Calculated properties

| Formula | Space group | System | Method | Remark | Surface energy σ [J m-2] |
|---|---|---|---|---|---|
| ordered GaP0.6As0.4 (010) | Cm | film thickness 3.9 Å | r2SCAN+D3(BJ)-ATM | doubtful: it includes the strain energy of another functional's geometry | 0.75 |
| InGa3N3As (010) | Cm | film thickness 7.0 Å | MACE-MPA-0 (machine-learned potential) | - | 0.41 |